amorphous InGaZnO4 of low density (5.24 g/cm³), Zn atom (bonded to 4 O; 2.72 Å from the defect) at an O vacancy holding one H (charge -1; as H on metal; the missing O was bonded to 1 In, 1 Ga and 1 Zn; nearest metals Ga at 1.8 Å, Zn at 2.1 Å, In at 2.3 Å, Zn at 2.9 Å and Zn at 3.2 Å); HSE06 on r2SCAN geometries (remark: such values missed their lab check; a learned potential made the glass; it may ionize in a larger cell; metals trap two of the electrons, and in HSE06 such forms are almost never as stable as charge +1; the sign means little, as η is near 1); ⁶⁷Zn quadrupolar coupling constant C_Q -14.2 MHz